Task: estimate the DFT-r2SCAN result for orthorhombic La$_{2}$Ir$_{5}$B$_{4}$ (space group Fmmm).
Answer: a-axis length 5.557 Å, cell length b 10.10 Å and cell parameter along the c axis 11.35 Å

Task: estimate the DFT-r2SCAN result for rhombohedral Ti$_{2}$In$_{2}$N (space group R-3m).
Answer: a-axis length 3.131 Å, cell parameter along the c axis 29.06 Å, mass density 6.853 g/cm³, average nearest-neighbor distance ⟨d$_{NN}$⟩ 2.395 Å and closest atom–atom distance 2.106 Å